Calculated properties

- SnS2, sheet: r2SCAN+D3(BJ) (remark: doubtful: it includes the strain energy of another functional's geometry) formation energy from the elements -0.53 eV/atom
- titanium diselenide, 2D form, parallel-stacked bilayer, Se on top of Ti: WC (remark: doubtful) EA 5.85 eV
- Pb2CSi (P-4m2): r2SCAN meta-GGA volume 24.2 A^3/atom
- SnSb₂Se₂Te₂, 2D form, parallel-stacked bilayer, Te on top of Sn: PBE+D3(BJ) adhesion energy between the two layers 0.396 J m⁻²
- Sn₆SiGe (P-4m2), 1/1 SL: PET-MAD-S 1.6 (machine-learned potential) bulk elastic modulus 46 GPa
- TiSnO₄ (Cmmm), 1/1 SL: r2SCAN meta-GGA volume 11.3 A^3/atom
- ZrTiTa₂Si₃Ge (Pm), 1/1 SL: DFT (PBE) mean density of states in a window of roughly ±0.4 eV centred on E_F 0.551 states/eV per atom
- CdMgZn2Se2S2 (Cmm2), 1 + 1 superlattice: DFT (PBE) m_h* (harmonic average over directions) 0.361 m₀
- LaScTa₂O₈ (Cm): HSE06+D3(BJ)-ATM computed band gap 4.98 eV
- InGaS₂, 2D form: SCAN (remark: doubtful: it includes the strain energy of another functional's geometry) formation energy from the elements -0.70 eV/atom
- HfMoV₂O₈ (C222), 1/1 SL: DFT (PBEsol) theoretical density 5.832 g/cm^3, nearest-neighbor distance averaged over all atoms 1.941 Å, cell parameter a 5.461 Å, b lattice parameter 9.647 Å, c-axis length 5.452 Å, Mo–neighbour distance averaged over the 6 closest atoms 1.944 Å
- ZrCrN₂ (P4/mmm): TPSS (remark: doubtful: it includes the strain energy of another functional's geometry) formation energy from the elements -1.12 eV/atom
- In₃GaAl₂As₆ (P-4m2): MACE-MPA-0 (machine-learned potential) θ_D from the mean sound velocity 258.1 K
- NbWS₂Te₂ (P3m1): PBE+D3(BJ) (remark: doubtful) mean density of states in a window of roughly ±0.4 eV centred on E_F 0.463 states/eV per atom
- NbWMo₆ (Pmmm), 2/2 SL: optB88-vdW volume 16.2 A^3/atom
- NbSTe (R3m): PBE+D3(BJ) volume 21.7 A^3/atom
- WSeTe, 2D form, untwisted bilayer, Te facing a hollow of the other layer: PBE+D3(BJ) (remark: doubtful) EA 4.32 eV
- HfTiTaNbN₄ (P2/m), 1/1 SL: SevenNet-0 (machine-learned potential) θ_D from the mean sound velocity 425.2 K
- Zn2GeS4 (I-42m): PET-MAD-S 1.6+D3(BJ) (machine-learned potential) volume 20.8 A^3/atom
- ZrTiTa₂W₂ (Pmma), 1/1 SL: DFT (PBE) (remark: doubtful: it includes the strain energy of another functional's geometry) formation energy from the elements 0.16 eV/atom
- germanium selenide, 2D form: PBE+SOC (remark: doubtful) EA 3.57 eV
- GeSb₂S₄, 2D form: DFT-LDA (remark: doubtful: the gap is so narrow that the bands may be crossed or inverted) computed band gap 0.08 eV
- Cd₄AsPCl₂ (Pm), 1/1 SL: vdW-DF-cx computed band gap 0.00 eV
- half-Heusler MnCoSb (F-43m): r2SCAN meta-GGA (remark: doubtful: it includes the strain energy of another functional's geometry) formation energy from the elements -0.18 eV/atom